pyrite-type ZnO2(110) slab, 8.6 Å slab
functional: PBEsol
electron affinity (EA): 4.05 eV

InAl2B2As5(010) slab (space group Cm), 5.6 Å slab
functional: HISS
electron affinity (EA): 4.79 eV

BaI4 (space group P-1), (100) surface, 11.5 Å film
functional: optB88-vdW
electron affinity (EA): 4.41 eV

Cd2SeTe(110) slab (space group Pmn21), 8.0 Å slab
functional: BLYP
electron affinity (EA): 4.17 eV

Ag2TeCl6 (space group R-3), isolated sheet, N = 2 layers
functional: rev-vdW-DF2
electron affinity (EA): 4.69 eV

InSbO3(11-20) slab (space group R3m), 8.9 Å slab
functional: LDA
electron affinity (EA): 4.50 eV

NbAsO5 (space group P4/n), (100) surface, 13.2 Å film
functional: PBEsol
electron affinity (EA): 5.53 eV

AcPtI, substitutional Br impurity at the I site in a sheet, dopant: Br, 5.56%
functional: HSE06
electron affinity (EA): 3.98 eV